{"compound": "MgZnO2", "space_group": "#123", "system": "uniaxial strain ∥ [100]: -1%", "method": "PET-OMAD-S (machine-learned potential)", "wavenumber of the lowest-lying optical phonon at the Brillouin zone centre (negative if imaginary) [cm⁻¹]": 192.4}
{"compound": "HfSe2", "system": "2D sheet", "method": "r²SCAN", "wavenumber of the lowest-lying optical phonon at the Brillouin zone centre (negative if imaginary) [cm⁻¹]": 102.6}
{"compound": "nantokite (CuCl)", "system": "uniaxial strain ∥ [001]: +2%", "method": "RPBE", "wavenumber of the lowest-lying optical phonon at the Brillouin zone centre (negative if imaginary) [cm⁻¹]": 98.21}
{"compound": "Mg2Mn3AlTe8", "space_group": "#166", "method": "SevenNet-0 (machine-learned potential)", "wavenumber of the lowest-lying optical phonon at the Brillouin zone centre (negative if imaginary) [cm⁻¹]": 17.33}
{"compound": "InAlMgO4", "space_group": "R3m", "method": "SevenNet-l3i5 (machine-learned potential)", "wavenumber of the lowest-lying optical phonon at the Brillouin zone centre (negative if imaginary) [cm⁻¹]": 115.4}
{"compound": "rutile TiO2", "space_group": "P42/mnm", "system": "-3% biaxial strain in the (100) plane", "method": "PET-MAD-S 1.6 (machine-learned potential)", "wavenumber of the lowest-lying optical phonon at the Brillouin zone centre (negative if imaginary) [cm⁻¹]": 102.3}
{"compound": "PtNiCu2", "space_group": "#166", "method": "EAM (force field)", "wavenumber of the lowest-lying optical phonon at the Brillouin zone centre (negative if imaginary) [cm⁻¹]": 57.72}
{"compound": "TaNbN2", "space_group": "#156", "method": "PET-MAD-S 1.6 (machine-learned potential)", "wavenumber of the lowest-lying optical phonon at the Brillouin zone centre (negative if imaginary) [cm⁻¹]": 108.6}